First-principles data

ScPoBr [Pmmn, no. 59] was studied in HSE, where its theoretical minimum direct band gap equals 1.01 eV, its theoretical E<sub>gap</sub> with SO coupling equals 0.44 eV and its theoretical lowest direct bandgap including spin-orbit interaction equals 0.61 eV.
orthorhombic Y<sub>2</sub>Mo<sub>3</sub>O<sub>12</sub> [Pbcn, no. 60] was studied in r²SCAN, where its bulk/shear modulus ratio equals 1.90, its speed of sound (longitudinal) equals 4.13 km s⁻¹, its transverse sound velocity equals 2.30 km s⁻¹, its mean acoustic wave velocity equals 2.56 km s⁻¹, its θ<sub>Debye</sub> equals 277 K and its theoretical minimum κ<sub>L</sub> equals 0.64 W/mK.
Within r²SCAN, Lu<sub>7</sub>Te [Cmcm, no. 63] is found to have a worst-axis ρ<sub>0λ</sub> of 77.6 ×10⁻¹⁶ Ω m².
Cs<sub>3</sub>Mn<sub>2</sub>Br<sub>2</sub>Cl<sub>5</sub> [I4/mmm, no. 139] was studied in r²SCAN+U+rVV10, where its average QTAIM charge of Cs equals 0.85 e, its average QTAIM charge of Mn equals 1.45 e, its average QTAIM charge of Br equals -0.77 e and its average QTAIM charge of Cl equals -0.78 e.
Within r²SCAN+rVV10, NaSr<sub>3</sub>Br<sub>7</sub> [Cmcm, no. 63] is found to have a V/N of 33.9 Å³/atom.
Zr<sub>2</sub>MnGa [P4/mmm, no. 123] was studied in r²SCAN, where its distance between the nearest zirconium and gallium atoms equals 2.93 angstrom and its distance between the nearest zirconium and manganese atoms equals 2.96 angstrom.
Ag<sub>6</sub>InSn [P-6m2, no. 187] was studied in r²SCAN (remark: metallic, and in good metals electrons carry most of the heat), where its Wiedemann–Franz electronic thermal conductivity at room temperature equals 83 W/mK, its bulk/shear modulus ratio equals 3.26, its speed of sound (longitudinal) equals 3.59 km s⁻¹, its transverse sound velocity equals 1.68 km s⁻¹, its mean acoustic wave velocity equals 1.89 km s⁻¹, its θ<sub>Debye</sub> equals 212 K and its theoretical minimum κ<sub>L</sub> equals 0.55 W/mK.
Within r²SCAN, SrAuGe [Pmmm] is found to have a Fermi-level density of states g(E<sub>F</sub>) in the presence of SOC of 0.43 per eV per atom.
La<sub>2</sub>AgZn<sub>4</sub>Si<sub>3</sub> [P-4m2, no. 115] was studied in r²SCAN, where its V/N equals 19.0 Å³/atom.
Within r²SCAN+U, Ca<sub>8</sub>Mn<sub>6</sub>Ti<sub>2</sub>O<sub>23</sub> [Pmm2, no. 25] is found to have an average QTAIM charge of Ca of 1.63 e, an average QTAIM charge of Mn of 1.96 e, an average QTAIM charge of Ti of 2.33 e and an average QTAIM charge of O of -1.28 e.
Within r²SCAN+U, Cs11LiMn4O16 [I-42m] is found to have an average QTAIM charge of Cs of 0.85 e, an average QTAIM charge of Li of 0.91 e, an average QTAIM charge of Mn of 1.93 e and an average QTAIM charge of O of -1.13 e.
Within r²SCAN+rVV10, Cs<sub>2</sub>TeCl<sub>4</sub>F<sub>2</sub> [I4/mmm, no. 139] is found to have a VB1–VB2 splitting of 1.72 eV.
Within r²SCAN, Y2MgZn3Ga4 [P-4m2] is found to have a Drude plasma energy ħΩ_p of 4.33 eV, a v<sub>F</sub>,rms of 7.62 ×10⁵ m/s, a product of electrical resistivity ρ and carrier mean free path λ of 21.7 ×10⁻¹⁶ Ω m², a minimum unscreened plasma frequency of 3.09 eV, a largest intraband plasma frequency of 4.84 eV and a resistivity × MFP along the best axis of 18.5 ×10⁻¹⁶ Ω m².
Within HSE, Rb3CeHo3Se8 [R-3m] (remark: 4f levels left out) is found to have a theoretical electronic band gap of 1.95 eV.
Within r²SCAN, CuAg<sub>6</sub> [C2/m, no. 12] is found to have a Cu 3d contribution to N(E<sub>F</sub>) in states per eV per Cu atom of 0.084 and an Ag 4d contribution to N(E<sub>F</sub>) in states per eV per Ag atom of 0.040.
Within HSE, Rb<sub>6</sub>PbCl<sub>8</sub> [R-3, no. 148] is found to have a theoretical minimum direct band gap of 5.51 eV, a theoretical E<sub>gap</sub> with SO coupling of 4.62 eV and a theoretical lowest direct bandgap including spin-orbit interaction of 4.66 eV.